Calculated properties

Formula, Space group, Case, Method, Remark, Activation energy of diffusion at a fixed vacancy concentration [eV]
ScAl, Pm-3m, "Ir migration by the vacancy mechanism, on Sc's site, paired with a vacancy of Sc", PBEsol on r²SCAN geometries, the same calculation in r2SCAN missed its lab check; may not be converged with the cell's size, 1.21
trigonal W2C, No. 162, "vacancy-mediated migration of La, on the W sublattice, in a pair with one W vacancy", RPBE on r²SCAN geometries, the same calculation in r2SCAN missed its lab check, 2.02
hexagonal NbB2, No. 191, "vacancy-mediated migration of Al, on the Nb sublattice, in a pair with one Nb vacancy", PBEsol on r²SCAN geometries, the same calculation in r2SCAN missed its lab check, 5.46
V2AlC, P63/mmc, "Ge migration by the vacancy mechanism, on Al's site, paired with a vacancy of Al", optB86b-vdW on r²SCAN geometries, the same calculation in r2SCAN missed its lab check, 0.56
orthorhombic IrSi, No. 62, "vacancy-mediated migration of Au, Ir sublattice, paired with V_Ir, lattice parameters b < a < c", optB86b-vdW on r²SCAN geometries, the same calculation in r2SCAN missed its lab check; an upper bound, 2.82
cubic HfN, No. 225, "vacancy-mediated migration of Mg, on the Hf sublattice, in a pair with one Hf vacancy", optB86b-vdW on r²SCAN geometries, the same calculation in r2SCAN missed its lab check, 4.42
trigonal V2N, No. 162, "vacancy-mediated migration of Ca, substituting for V, as a complex with a vacant V site", PBEsol on r²SCAN geometries, the same calculation in r2SCAN missed its lab check, 2.23
trigonal Nb2N, No. 162, "vacancy-mediated migration of La, on the Nb sublattice, in a pair with one Nb vacancy", r²SCAN, this method missed its lab check, 2.76
cubic HfC, No. 225, "vacancy-mediated migration of Os, on the Hf sublattice, in a pair with one Hf vacancy", optB86b-vdW on r²SCAN geometries, the same calculation in r2SCAN missed its lab check; a lower path may be missing, 3.82
orthorhombic RhSi, No. 62, "vacancy-mediated migration of Ni, Rh sublattice, paired with V_Rh, lattice parameters b < a < c", r²SCAN, this method missed its lab check, 2.64
RuTi, Pm-3m, "Os migration by the vacancy mechanism, on Ti's site, paired with a vacancy of Ti", RPBE on r²SCAN geometries, the same calculation in r2SCAN missed its lab check; may not be converged with the cell's size; an upper bound, 2.50
hexagonal NbSi2, No. 180, "vacancy-mediated migration of La, on the Si sublattice, in a pair with one Si vacancy", PBEsol on r²SCAN geometries, the same calculation in r2SCAN missed its lab check, -0.20